Crystal, Space group, System, Functional, Remark, Result
Hf3Pd2Al7, "C2/m, no. 12", "neutral Pd antisite on the Hf site (PdHf) (20-fold site), supercell size: 36 atoms", OFR2, -, density of states within about 0.4 eV of the Fermi level 0.383 states/eV per atom
Zr3Nb2CN4, "Cm, no. 8", "neutral missing Zr atom (VZr) (site 2 of 3), supercell size: 30 atoms", r²SCAN, -, density of states within about 0.4 eV of the Fermi level 0.277 states/eV per atom
V2Te, "P4/nmm, no. 129", -, rVV10, -, density of states within about 0.4 eV of the Fermi level 0.872 states/eV per atom
WMo2Ge3Si3, "Cm, no. 8", "Mn incorporated on the Mo sublattice (MnMo) (next to 6 Ge and 4 Si), 1 out of 6", HSE12s, -, density of states within about 0.4 eV of the Fermi level 0.142 states/eV per atom; spin polarisation near the Fermi level -39.14 %; net spin moment of the cell 3.182 μB; largest spin moment on one atom 3.960 μB
MnFePd2Ni4, P4/mmm, "Cu substituting for Pd (next to 4 Fe and 8 Ni), under +0.5% of biaxial strain in the (001) plane, 25% Cu", r²SCAN, -, density of states within about 0.4 eV of the Fermi level 0.531 states/eV per atom; net spin moment of the cell 20.24 μB; largest spin moment on one atom 3.833 μB
Sn2Si4C3Ge3, "P1, no. 1", "neutral missing Si atom (VSi) (site 4 of 4), supercell size: 24 atoms", HSEsol, -, density of states within about 0.4 eV of the Fermi level 0.139 states/eV per atom
Sr2Ca6Ir, Fm-3m, -, PBEsol, -, density of states within about 0.4 eV of the Fermi level 0.893 states/eV per atom
Sn4Ge3, "P1, no. 1", "neutral missing Ge atom (VGe) (site 1 of 6), supercell size: 28 atoms", vdW-DF2, doubtful: a label or description may not fit the structure that was computed, density of states within about 0.4 eV of the Fermi level 0.289 states/eV per atom